A-La$_2$O$_3$, Co at the La position, M$_{tot}$ = 3 μ_B at q = -1, M$_{tot}$ = 2 μ_B at q = -2, metastable state at q = -2; DD-r²SCAN (remark: it has rearranged away from the named sites; the host also self-traps holes; such values missed their lab check); vertical emission energy if radiative (hole capture at charge -2) 3.10 eV
wurtzite AlN (space group P63mc), B on Al's site next to a vacancy of N, net spin 0 μB at charge +1 and 1 μB at charge 0; r²SCAN (remark: such energies were too low in their lab check); vertical emission energy if radiative (electron capture at charge +1) 0.17 eV; vertical photoionization energy (electron release from charge 0) 1.93 eV; vertical emission energy if radiative (hole capture at charge 0) 2.98 eV; vertical photoionization energy (hole release from charge +1) 4.74 eV
zircon (ZrSiO$_4$), vacant O site, N↑ − N↓ equivalent to 0 μB at q = +2 and 1 μB at q = +1; HSE (remark: one charge is never the lowest (negative U); such energies were too low in their lab check); vertical emission energy if radiative (electron capture at charge +2) 1.06 eV; vertical photoionization energy (electron release from charge +1) 5.42 eV; vertical emission energy if radiative (hole capture at charge +1) 1.04 eV; vertical photoionization energy (hole release from charge +2) 5.40 eV
Hf1 O4 Zr1 (space group Pc), Sr at the Hf position, N↑ − N↓ equivalent to 2 μB at q = +2 and 1 μB at q = +1; HSE (remark: the same atoms are lower as another defect; such energies were too low in their lab check); vertical emission energy if radiative (electron capture at charge +2) 3.49 eV
quartz (SiO$_2$) (space group P3$_2$21), vacant O site next to Mg at the Si position, M$_{tot}$ = 0 μ_B at q = +2, M$_{tot}$ = 1 μ_B at q = +1, metastable state at q = +1; HISS (remark: it has rearranged away from the named sites; a lower electronic state was found; an unsure charge correction; such values missed their lab check); vertical emission energy if radiative (electron capture at charge +2) 1.31 eV; vertical photoionization energy (hole release from charge +2) 7.67 eV
monoclinic HfO$_2$, H interstitial defect next to Mg at the Hf position, M$_{tot}$ = 1 μ_B at q = -2, M$_{tot}$ = 0 μ_B at q = -3, metastable state at q = -2; HSE (remark: one charge is never the lowest (negative U); the pair isn't bound at some charges; the host also self-traps holes; such energies were too low in their lab check); vertical emission energy if radiative (hole capture at charge -3) 1.42 eV
O1 Zn1, Cr at the Zn position, N↑ − N↓ equivalent to 2 μB at q = +2 and 3 μB at q = +1; HISS (remark: such values missed their lab check); vertical emission energy if radiative (electron capture at charge +2) 0.41 eV; vertical photoionization energy (electron release from charge +1) 3.29 eV; vertical emission energy if radiative (hole capture at charge +1) 0.18 eV; vertical photoionization energy (hole release from charge +2) 3.05 eV
cubic diamond (C), substitutional Na impurity, M$_{tot}$ = 2 μ_B at q = +1, M$_{tot}$ = 3 μ_B at q = 0, metastable state at q = +1; DD-r²SCAN (remark: may be a broken-symmetry spin state; such values missed their lab check); vertical emission energy if radiative (electron capture at charge +1) 3.82 eV; vertical photoionization energy (electron release from charge 0) 3.94 eV; vertical emission energy if radiative (hole capture at charge 0) 1.65 eV; vertical photoionization energy (hole release from charge +1) 1.77 eV